Calculated properties

Crystal & System & Functional & Result \\
\hline
transition state 1 in the aqueous-phase Sn–O scission of the SnO₂ model cluster Sn(OH)₂F-OSn(OH)₃ by H₃PO₄ & 3 further explicit waters, etchant at 1 mol/L, a path on which the metal first binds the new group; at this point: Sn-O forms and H transfer & ωB97M-V/SMD//B3LYP-D4 & WBI(Sn–O_leaving) 0.40; intrinsic atomic orbital partial charge on the central tin atom 2.03 e; IAO-derived partial atomic charge on the O being displaced -0.85 e; Wiberg index of the developing Sn···O bond 0.06 \\
first TS of Sn-O cleavage (SnO cluster model Sn(OH)-OSnOH, etching species F⁻, aqueous) & 3 further explicit waters, etchant at 1 mol/L, a path on which the metal first binds the new group; at this point: Sn-F forms & ωB97M-V/SMD//B3LYP-D4 & WBI(Sn–O_leaving) 0.47; intrinsic atomic orbital partial charge on the central tin atom 1.07 e; IAO-derived partial atomic charge on the O being displaced -0.87 e; Wiberg index of the developing Sn···F bond 0.08 \\
the first intermediate in the aqueous cleavage of the Sn-O bond of Sn(OH)3-OSn(OH)3 (a cluster model of SnO2) by HF2⁻ & 6 further explicit waters, etchant at 1 mol/L, a path on which the metal first binds the new group; at this point: with the bond whole and a new group other than water on the metal & ωB97M-V/SMD//B3LYP-D4 & WBI(Sn–O_leaving) 0.42; intrinsic atomic orbital partial charge on the central tin atom 1.98 e; IAO-derived partial atomic charge on the O being displaced -0.85 e; Sn-F Wiberg bond order (new bond) 0.42 \\
first intermediate in the aqueous cleavage of the Sn-O bond of SnF3-OSi(OH)3 (a cluster model of a silicate of Sn) by F⁻ & 3 further explicit waters, etchant at 1 mol/L, a path on which the metal first binds the new group; at this point: with the bond whole and a new group other than water on the metal & ωB97M-V/SMD//B3LYP-D4 & WBI(Sn–O_leaving) 0.55; intrinsic atomic orbital partial charge on the central tin atom 2.11 e; IAO-derived partial atomic charge on the O being displaced -1.06 e \\